DFT results

When diethylzinc adsorbed on a full inhibitor layer of (dimethylamino)trimethylsilane (bound by SiMe3(NMe2) + H* → SiC3H9* + C2H7N; 2.8 per nm²) on amorphous SiO2 with 4.1 OH/nm² (simulation cell cross-section 1.45 nm²) is calculated with r²SCAN+rVV10 (remark: not checked against measurements; one patch of a glass that a learned potential made; the slab has a lower form), the adsorption energy for molecular (undissociated) adsorption, negative if favourable is -0.58 eV.
We ran HSE06-D3(BJ)//r²SCAN+rVV10 on the reaction Si2H6(g) + H* → SiH3* + SiH4(g) (exchange with a surface group; the molecule's Si atom bonds to the surface group's H atom, and the rest of the molecule stays on the surface) at a surface P atom on slab of InP(001)-2×2 with an adlayer of H atoms (one H on each dimer, 1.39 nm² cell) (remark: its k-points omit Γ, so the gap may be too wide) and found that its lowest unoccupied orbital energy of the slab on the vacuum scale after the step, once any gaseous product has left is -3.34 eV.
We ran rev-vdW-DF2//r²SCAN+rVV10 on HfCl4/fluorinated m-HfO2(-111) (18.3 F nm⁻²) (intact molecule, surface coverage 0.76 nm^-2) (remark: not checked against measurements; partly dissociated, with a bond stretched by over 18%; the surface is metastable, as it has a lower form; a bond of the surface opens) and found that its E_ads (negative for stable adsorption) is -0.61 eV.
When the surface reaction AlH(acac)(ads) → AlH(ads) + acac(ads) on Al/Rh-terminated RhAl(110) (acac: acetylacetonate) is calculated with rev-vdW-DF2 (remark: this method puts whole depositions too far uphill), the ΔrE for separately adsorbed species is 1.46 eV.
We ran rev-vdW-DF2 on a van der Waals bilayer of MoSSe in AbA BcB registry with the Se sides of its two Se-Mo-S layers facing each other (site letters run upward, anions uppercase, doped between two symmetric gate electrodes, Fermi statistics at 300 K, nuclei fixed, step = V_above − V_below with each vacuum potential extrapolated to mid-height between the outermost atoms) (remark: the same calculation in r2SCAN+rVV10 missed its lab check) and found that its electrostatic potential jump at a sheet electron density of 3×10¹³ cm⁻² is -17.9 mV.
When Ta2N (tantalum heminitride) (No. 164) is calculated with RPBE (remark: not checked against measurements), the G/A (ballistic) across (0001) is 0.859 ×10¹⁵ S/m², the G/A (ballistic) across (10-10) is 0.681 ×10¹⁵ S/m², the G/A (ballistic) across (11-20) is 0.679 ×10¹⁵ S/m², the G/A (ballistic) across (10-11) is 0.724 ×10¹⁵ S/m² and the ballistic conductance per area, mean over all planes is 0.733 ×10¹⁵ S/m².
When a free-standing 1.06 nm thick (10-10) film of Co (P63/mmc) (10 atomic layers, both faces Co-terminated and cut 0.71 Å above the next layer, 300 K, current along [0001]) is calculated with RPBE on rescaled PBEsol geometries (remark: not checked against measurements), the width-normalized ballistic conductance at ΔEF = -0.2 eV is 13.7 G₀/nm, the width-normalized ballistic conductance at ΔEF = -0.1 eV is 13.6 G₀/nm, the width-normalized ballistic conductance at ΔEF = +0.1 eV is 14.7 G₀/nm and the width-normalized ballistic conductance at ΔEF = +0.2 eV is 15.0 G₀/nm.
When the reaction Ni(iPr-amd)* → Ni* + iPr-amd* on Al/Ni-terminated NiAl(110) (iPr-amd: N,N'-diisopropylacetamidinate) is calculated with harmonic transition-state theory on optB88-vdW//rev-vdW-DF2 (remark: the same calculation in rev-vdW-DF2 missed its lab check on barriers), the log10 of the forward rate coefficient in s⁻¹ at 200 °C is 2.2, the log10 of the forward rate coefficient in s⁻¹ at 300 °C is 4.0, the log10 of the forward rate coefficient in s⁻¹ at 400 °C is 5.2 and the lg(k_rev/s⁻¹) at 300 °C, site-normalised, unit coverages is 6.2.